Calculated properties

amorphous HfO2 with 6.7 OH per nm², reaction OH* + toluidine → C7H8N* + H2O (toluidine = p-toluidine), 1.19 nm² cell, gas at 10 Pa / transition-state theory on ωB97M-V//r2SCAN+rVV10 (remark: r2SCAN+rVV10 missed its lab check on sticking probabilities; one patch of a glass that a learned potential made; with estimated vibrations) / Arrhenius activation energy E<sub>a</sub> with the adsorbed state as initial state, T = 250 °C: 1.12 eV / log10 of the forward rate constant from the adsorbed state (s⁻¹) at 250 °C: 2.0 / log10 k<sub>r</sub> (reverse reaction, k<sub>r</sub> in s⁻¹) at 250 °C: 12.8 / log10 of the reactive uptake coefficient at 250 °C: -6.5
reaction Ru(acac)2* + H* → Ru(acac)* + Hacac* on Al-terminated RuAl(100), Hacac: acetylacetone (enol), acac: acetylacetonate / optB88-vdW//rev-vdW-DF2 (remark: the same calculation in rev-vdW-DF2 missed its lab check; only an estimate, as no saddle converged) / E<sub>act</sub> vs. separately adsorbed reactants: 2.47 eV
alpha-AlF<sub>3</sub> (01-12), 5-fold coordinated site, reaction Al* + 3 F* + CH3CN(g) → Al vacancy + AlF3(CH3CN)(g) at a top Al atom (originally bonded to 5 F), 1.92 nm² cell / HSE06-D3(BJ)//r2SCAN+rVV10 (remark: not checked against measurements) / overall energy of reaction per atom etched: 3.80 eV
O<sub>2</sub> adsorbed on Rh(111) with an O precoverage of 11.9 nm⁻², 1.01 nm² cell / r2SCAN+rVV10//rev-vdW-DF2 (remark: the same calculation in rev-vdW-DF2 missed its lab check on clean surfaces; the slab's lower magnetic state isn't used) / energy of adsorption (negative = exothermic): -0.44 eV
α-cristobalite SiO2(101) with 4.9 single silanols per nm², reaction O-HfCl3* + H2O2 → O-HfCl2(OOH)* + HCl (co-reactant's ligand exchange; following O-H* + HfCl4 → O-HfCl3* + HCl; the grafted Hf is bonded to one O and one OH of the surface), 1.63 nm² cell / HSE06-D3(BJ)//r2SCAN+rVV10 (remark: r2SCAN+rVV10 missed its lab check on barriers) / surface reaction barrier from the adsorbed reactant, E<sub>act</sub>: 0.85 eV / transition-state energy relative to the separated reactants: 0.01 eV / ΔE‡_rev (adsorbed products): 0.06 eV / ΔE‡_overall, largest rise from any state to a subsequent one, desorption step included: 1.01 eV
zinc blende AlN with Gd on 16.7% of the cation sites, stress-free, one quasi-random Al40Gd8N48 cell / r2SCAN+rVV10 / effective coordination number of Al: 4.0 / average bond length l<sub>av</sub> of Al: 1.910 Å / effective coordination number of Gd: 4.0 / average bond length l<sub>av</sub> of Gd: 2.232 Å / effective coordination number of N: 3.6 / average bond length l<sub>av</sub> of N: 1.925 Å
zinc-blende GeSi [F-43m], interstitial Mn / DFT-HSE06 (remark: a lower state may be missing; this method missed its lab check on levels) / zero-phonon transition energy for electron capture by the q = +2 defect: 0.71 eV / lattice relaxation energy for electron capture by the +2 charge state: 0.10 eV / ⟨ħω⟩ (e⁻ capture, initial q = +2): 33 meV / S (Huang–Rhys, lower bound) for e⁻ capture at q = +2: 3.0 / classical CC-diagram barrier to nonradiative electron trapping by a defect of charge +2: 0.93 eV / PL peak position for radiative electron capture by the +2 charge state: 0.61 eV
gas-phase reaction SiI3CH2CHCH2 → SiI2CHCHCH2 + HI / PBE0-D3(BJ) (remark: not checked against measurements) / 298 K enthalpy of reaction: 284.6 kJ mol⁻¹ / entropy of reaction at 298 K and 1 bar: 153 J/(mol K)